First-principles data

[r²SCAN+rVV10 with independent particles and r²SCAN+rVV10's gap] InSCl (R3m, rhombohedral): electronic permittivity by independent particles = 5.03, Abbe number = 11.9, spread of the onset of absorption between polarisations = 0.23 eV
[an independent-particle absorption spectrum (r²SCAN, shifted to HSE06's gap)] Nb2Pd3S8 (Pbam): electronic permittivity by independent particles = 11.72, long-wave birefringence by independent particles = 0.193, long-wave refractive index by independent particles = 3.42, spread of the onset of absorption between polarisations = 0.31 eV, calculated height of the onset of absorption above the band gap = 0.12 eV
[r²SCAN+rVV10 with independent particles and HSE06's gap] Sn4Br7Cl (Pm): electronic permittivity by independent particles = 5.57, Abbe number = 12.7, spread of the onset of absorption between polarisations = 0.31 eV, limiting solar efficiency of a film 500 nm thick = 1.1 %, absorption coefficient at 589 nm = 0.00 per μm
[r²SCAN+rVV10 with independent particles and HSE06's gap] NaInTe2 (sodium indium telluride) (I4/mcm, tetragonal): electronic permittivity by independent particles = 8.20, spread of the onset of absorption between polarisations = 0.19 eV, limiting solar efficiency of a film 500 nm thick = 8.9 %, absorption coefficient at 589 nm = 0.12 per μm
[r²SCAN+rVV10 with independent particles and r²SCAN+rVV10's gap] chalcopyrite lithium indium ditelluride (I-42d, tetragonal): electronic permittivity by independent particles = 7.02, spread of the onset of absorption between polarisations = 0.08 eV
[r²SCAN+rVV10 with independent particles and HSE06's gap] Zn3Mo4S8Cl6 (P312, trigonal): electronic permittivity by independent particles = 7.40, spread of the onset of absorption between polarisations = 1.08 eV, limiting solar efficiency of a film 500 nm thick = 16.8 %, absorption coefficient at 589 nm = 0.00 per μm
[r²SCAN with independent particles and HSE06's gap] strontium magnesium molybdenum oxide (I4/m, tetragonal): electronic permittivity by independent particles = 4.67, Abbe number = 16.1, spread of the onset of absorption between polarisations = 0.01 eV, limiting solar efficiency of a film 500 nm thick = 0.4 %, absorption coefficient at 589 nm = 0.00 per μm
[r²SCAN with independent particles and HSE06's gap] TiGeO3 (R-3, rhombohedral): electronic permittivity by independent particles = 5.04, spread of the onset of absorption between polarisations = 0.41 eV, limiting solar efficiency of a film 500 nm thick = 8.6 %, absorption coefficient at 589 nm = 0.00 per μm
[r²SCAN+rVV10 with independent particles and HSE06's gap] Sr3YSbTe3 (P4/mmm): electronic permittivity by independent particles = 8.22, spread of the onset of absorption between polarisations = 1.48 eV, limiting solar efficiency of a film 500 nm thick = 22.5 %, absorption coefficient at 589 nm = 7.32 per μm
[an independent-particle absorption spectrum (r²SCAN+D4, shifted to HSE06's gap)] niobium(IV) bromide (C2/m, monoclinic): electronic permittivity by independent particles = 5.71, spread of the onset of absorption between polarisations = 0.24 eV, calculated height of the onset of absorption above the band gap = 0.54 eV
[r²SCAN+rVV10 with independent particles and HSE06's gap] BaTa2S4 (barium tantalum sulfide) (Pmm2, orthorhombic): electronic permittivity by independent particles = 10.60, spread of the onset of absorption between polarisations = 0.12 eV, limiting solar efficiency of a film 500 nm thick = 21.4 %, absorption coefficient at 589 nm = 25.82 per μm
[r²SCAN with independent particles and HSE06's gap] CuWO2(AsO4) (Pnma, orthorhombic): electronic permittivity by independent particles = 4.40, spread of the onset of absorption between polarisations = 0.02 eV, limiting solar efficiency of a film 500 nm thick = 7.1 %, absorption coefficient at 589 nm = 0.00 per μm
[an independent-particle absorption spectrum (r²SCAN+rVV10, shifted to HSE06's gap)] MgHgO2 (magnesium mercury oxide) (R-3m, rhombohedral): electronic permittivity by independent particles = 4.94, Abbe number = 17.5, spread of the onset of absorption between polarisations = 0.16 eV, calculated height of the onset of absorption above the band gap = 0.72 eV
[r²SCAN with independent particles and HSE06's gap] LiTeF5 (C2), gap: HSE06, wavelength: 532, thickness: 500: electronic permittivity by independent particles = 2.49
[r²SCAN+rVV10 with independent particles and HSE06's gap] CaInBr3 (calcium indium bromide) (Cmcm, orthorhombic): electronic permittivity by independent particles = 4.12, Abbe number = 17.6, spread of the onset of absorption between polarisations = 0.49 eV, absorption coefficient at 589 nm = 0.00 per μm
[r²SCAN with independent particles and G0W0's gap] AlSn4Ta3O13 (aluminum tin tantalum oxide) (P1, triclinic): electronic permittivity by independent particles = 5.44, spread of the onset of absorption between polarisations = 0.44 eV, limiting solar efficiency of a film 500 nm thick = 4.5 %, absorption coefficient at 285 nm = 31.69 per μm
[r²SCAN with independent particles and HSE06's gap] Cs2Na2BeP2 (cesium sodium beryllium phosphide) (R-3m, rhombohedral), gap: HSE06, wavelength: 589, thickness: 500: electronic permittivity by independent particles = 5.17
[an independent-particle absorption spectrum (r²SCAN+rVV10, shifted to HSE06's gap)] LiScSe2 (R-3m): electronic permittivity by independent particles = 6.81, spread of the onset of absorption between polarisations = 0.19 eV, calculated height of the onset of absorption above the band gap = 1.03 eV
[r²SCAN with independent particles and HSE06's gap] Hg3Ge3Si5O17 (C2, monoclinic): electronic permittivity by independent particles = 3.52, spread of the onset of absorption between polarisations = 0.29 eV, limiting solar efficiency of a film 500 nm thick = 7.7 %, absorption coefficient at 589 nm = 0.00 per μm
[r²SCAN with independent particles and HSE06's gap] RbYCdSe3 (Cmcm): electronic permittivity by independent particles = 5.25, Abbe number = 11.0, spread of the onset of absorption between polarisations = 0.07 eV, limiting solar efficiency of a film 500 nm thick = 3.6 %, absorption coefficient at 589 nm = 0.00 per μm
[r²SCAN+rVV10 with independent particles and r²SCAN+rVV10's gap] K3Ag3As2 (R-3m): electronic permittivity by independent particles = 8.65, spread of the onset of absorption between polarisations = 0.87 eV
[r²SCAN with independent particles and HSE06's gap] Ba3Hf2O7 (barium hafnium oxide) (I4/mmm, tetragonal): electronic permittivity by independent particles = 3.93, Abbe number = 40.9, spread of the onset of absorption between polarisations = 0.17 eV, absorption coefficient at 589 nm = 0.00 per μm
[r²SCAN with independent particles and r²SCAN's gap] BaCdSbH (P3m1, trigonal): electronic permittivity by independent particles = 10.21, spread of the onset of absorption between polarisations = 0.27 eV
[r²SCAN with independent particles and HSE06's gap] WSb2O6 (Pc), gap: HSE06, wavelength: 1310, thickness: 500: electronic permittivity by independent particles = 5.29